First-principles data

Crystal & Symmetry & Case & Method & Remark & Result \\
\hline
MnHfF$_{6}$ & R$\bar{3}$, #148 & - & CHGNet 0.3.0 (machine-learned potential) & - & modulus of rigidity (Hill average) 12.19 GPa; Young's modulus E in the Hill approximation 30.44 GPa; elastic modulus C$_{11}$ 33.14 GPa; elastic modulus C$_{12}$ 4.56 GPa; elastic modulus C$_{13}$ 18.50 GPa; elastic modulus C$_{33}$ 44.60 GPa \\
NbV$_{6}$Mo$_{2}$ & C2/m, #12 & (100) surface plane, 9.1 Å thick & GAM & doubtful: it includes the strain energy of another functional's geometry & surface energy 3.32 J/m² \\
Sr$_{2}$PtNi$_{3}$Ge$_{4}$ & C222, #21 & Cu on the Ni site (4-fold site), site fraction 1/9 & AM05 & - & near-Fermi-level density of states (DOS, window half-width ≈ 0.4 eV) 0.553 states/eV per atom \\
Pt3Cu4 & R3 & Ni substituting for Cu (site 1 of 2), 1 in 16 & HSE & - & near-Fermi-level density of states (DOS, window half-width ≈ 0.4 eV) 0.455 states/eV per atom \\